Within r2SCAN+rVV10 shifted to the HSE06 gap, francium sodium phosphide (FrNa5P2) (space group Immm) is found to have a calculated absorption onset energy minus bandgap of 0.11 eV, a direct absorption onset at α = 10 μm⁻¹ of 1.85 eV, a coefficient of direct absorption for 589 nm light of 15 per μm and a maximum theoretical PV efficiency for a 0.5-micrometer-thick absorber (direct absorption only) of 13.6 %.
La2NiRuO6 (space group R-3) was studied in r2SCAN+U shifted to the HSE06 gap, where its calculated absorption onset energy minus bandgap equals 0.22 eV, its direct absorption onset at α = 10 μm⁻¹ equals 2.08 eV, its coefficient of direct absorption for 589 nm light equals 21 per μm and its maximum theoretical PV efficiency for a 0.5-micrometer-thick absorber (direct absorption only) equals 10.6 %.
Within r2SCAN+rVV10 shifted to the HSE06 gap, barium strontium manganese selenide (BaSrMnSe3) (space group Cmcm) is found to have a calculated absorption onset energy minus bandgap of 0.52 eV, a direct absorption onset at α = 10 μm⁻¹ of 3.37 eV, a coefficient of direct absorption for 589 nm light of 0.00 per μm and a maximum theoretical PV efficiency for a 0.5-micrometer-thick absorber (direct absorption only) of 3.3 %.
Within r2SCAN+rVV10 shifted to the HSE06 gap, Cs2RbUSe4 (space group P2/m) is found to have a calculated absorption onset energy minus bandgap of 0.24 eV, a direct absorption onset at α = 10 μm⁻¹ of 2.50 eV, a coefficient of direct absorption for 589 nm light of 1.4 per μm and a maximum theoretical PV efficiency for a 0.5-micrometer-thick absorber (direct absorption only) of 19.9 %.